[HSE06 hybrid DFT] zircon-type HfSiO4, Ti(Hf)–Vac(O) pair, charge -2, spin 1, about Cs symmetry, nucleus: O with 1 Si at 1.69 Å and 2 Hf at 2.14 to 2.22 Å, 3.97 Å from the atom with the most spin: smallest-magnitude principal value of the ¹⁷O hyperfine tensor = 3.57 MHz, ¹⁷O HFC principal value Aii (second largest in magnitude) = 3.98 MHz, largest-magnitude principal value of the ¹⁷O hyperfine tensor = 4.34 MHz, core correction A1c to the ¹⁷O Fermi-contact hyperfine coupling = -0.12 MHz
[HSE06 hybrid DFT] beta-Ga2O3 [C2/m], F on O's site next to Fe on Ga's site, charge +1, spin 5/2, on the O site with 3 Ga at a mean 1.91 Å and the Ga site with 6 O at a mean 2.00 Å, about C1 symmetry, nucleus: O with 3 Ga at 1.87 to 2.14 Å and 1 Fe at 2.02 Å, 2.02 Å from the atom with the most spin: smallest-magnitude principal value of the ¹⁷O hyperfine tensor = -7.09 MHz, ¹⁷O HFC principal value Aii (second largest in magnitude) = -7.71 MHz, largest-magnitude principal value of the ¹⁷O hyperfine tensor = -15.9 MHz, core correction A1c to the ¹⁷O Fermi-contact hyperfine coupling = 2.52 MHz
[HSE06 hybrid DFT] sapphire (Al2O3), Mg(Al)–N(O) pair, charge +3, spin 1/2, about C1 symmetry, nucleus: O with 3 Al at 1.83 to 1.90 Å and 1 Mg at 1.89 Å, 2.68 Å from the atom with the most spin: smallest-magnitude principal value of the ¹⁷O hyperfine tensor = -0.26 MHz, ¹⁷O HFC principal value Aii (second largest in magnitude) = -0.41 MHz, largest-magnitude principal value of the ¹⁷O hyperfine tensor = -6.32 MHz, core correction A1c to the ¹⁷O Fermi-contact hyperfine coupling = 1.33 MHz
[HSE06 hybrid DFT] zircon (ZrSiO4), P(Si)–H(i) pair, charge -1, spin 1/2, about C1 symmetry, nucleus: O with 1 Si at 1.61 Å and 2 Zr at 2.20 to 2.22 Å, 2.22 Å from the atom with the most spin (remark: this charge is never the stable one): smallest-magnitude principal value of the ¹⁷O hyperfine tensor = 2.88 MHz, ¹⁷O HFC principal value Aii (second largest in magnitude) = 7.16 MHz, largest-magnitude principal value of the ¹⁷O hyperfine tensor = 7.55 MHz, core correction A1c to the ¹⁷O Fermi-contact hyperfine coupling = 0.33 MHz
[HSE06 hybrid DFT] monoclinic HfO2 [P21/c], Lu on Hf's site next to Y on Hf's site, charge -1, spin 1/2, about C1 symmetry, nucleus: O with 2 Hf at 2.00 to 2.09 Å and 1 Lu at 2.16 Å, 2.78 Å from the atom with the most spin (remark: this charge is never the stable one): smallest-magnitude principal value of the ¹⁷O hyperfine tensor = -1.28 MHz, ¹⁷O HFC principal value Aii (second largest in magnitude) = -1.40 MHz, largest-magnitude principal value of the ¹⁷O hyperfine tensor = -19.5 MHz, core correction A1c to the ¹⁷O Fermi-contact hyperfine coupling = 4.93 MHz
[HSE06 hybrid DFT] bixbyite Y2O3, Ni(Y) defect, charge -2, spin 1/2, on the Y site with 6 O at a mean 2.28 Å, about C1 symmetry, nucleus: O with 4 Y at 2.25 to 2.31 Å, 3.64 Å from the atom with the most spin: smallest-magnitude principal value of the ¹⁷O hyperfine tensor = 2.21 MHz, ¹⁷O HFC principal value Aii (second largest in magnitude) = 2.45 MHz, largest-magnitude principal value of the ¹⁷O hyperfine tensor = 3.59 MHz, core correction A1c to the ¹⁷O Fermi-contact hyperfine coupling = -0.39 MHz
[HSE06 hybrid DFT] rocksalt MgO, Ti(Mg)–Vac(Mg) pair, charge -2, spin 1, about C2v symmetry, nucleus: O with 6 Mg at 2.09 to 2.11 Å, 4.65 Å from the atom with the most spin, mean of 4 alike: smallest-magnitude principal value of the ¹⁷O hyperfine tensor = -0.29 MHz, ¹⁷O HFC principal value Aii (second largest in magnitude) = -0.30 MHz, largest-magnitude principal value of the ¹⁷O hyperfine tensor = -0.69 MHz, core correction A1c to the ¹⁷O Fermi-contact hyperfine coupling = 0.02 MHz
[HSE06 hybrid DFT] monoclinic ZrO2 [P21/c], Al(Zr)–Ge(Zr) pair, charge 0, spin 1/2, about C1 symmetry, nucleus: O with 1 Ge at 1.80 Å and 2 Zr at 2.26 to 2.32 Å, 2.45 Å from the atom with the most spin (remark: a lower, rearranged state exists): smallest-magnitude principal value of the ¹⁷O hyperfine tensor = -7.90 MHz, ¹⁷O HFC principal value Aii (second largest in magnitude) = -8.49 MHz, largest-magnitude principal value of the ¹⁷O hyperfine tensor = -67.3 MHz, core correction A1c to the ¹⁷O Fermi-contact hyperfine coupling = 16.3 MHz